DFT results

We ran r2SCAN on Sr2MgNi16 [R3m] and found that its resistivity times mean free path along worst axis is 19.7 ×10⁻¹⁶ Ω m² and its spin polarisation of current is 69 %.
When HfIn [C2/m] is calculated with r2SCAN, the resistivity times mean free path along worst axis is 21.8 ×10⁻¹⁶ Ω m².
When Ti$_2$Rh$_3$Ge [Cmmm] is calculated with r2SCAN, the resistivity times mean free path along worst axis is 26.0 ×10⁻¹⁶ Ω m².
We ran r2SCAN on Ca$_4$GeSb [P4/mmm] and found that its resistivity times mean free path along worst axis is 34.3 ×10⁻¹⁶ Ω m².
When Cu$_2$Cr$_3$SnS$_8$ [R-3m] is calculated with r2SCAN, the resistivity times mean free path along worst axis is 139 ×10⁻¹⁶ Ω m².
We ran r2SCAN on Zr$_3$Fe$_2$Co [Cmmm] and found that its resistivity times mean free path along worst axis is 12.6 ×10⁻¹⁶ Ω m² and its spin polarisation of current is 34 %.
We ran r2SCAN on Sc$_4$AuZnC$_2$ [P-6m2] and found that its resistivity times mean free path along worst axis is 64.5 ×10⁻¹⁶ Ω m² and its spin polarisation of current is -24 %.
When Sc6PtAl5 [Cmmm] is calculated with r2SCAN, the resistivity times mean free path along worst axis is 34.1 ×10⁻¹⁶ Ω m².
When ZrRu$_2$IrB [P4/mmm] is calculated with r2SCAN, the resistivity times mean free path along worst axis is 20.4 ×10⁻¹⁶ Ω m².
When Cu3Au3Ga [P63/m] is calculated with r2SCAN, the resistivity times mean free path along worst axis is 15.4 ×10⁻¹⁶ Ω m².
We ran r2SCAN on Zr$_5$Mn$_7$ [P-1] and found that its resistivity times mean free path along worst axis is 38.0 ×10⁻¹⁶ Ω m².
When Ca$_2$GeSi [P2$_1$/m] is calculated with r2SCAN, the resistivity times mean free path along worst axis is 51.8 ×10⁻¹⁶ Ω m².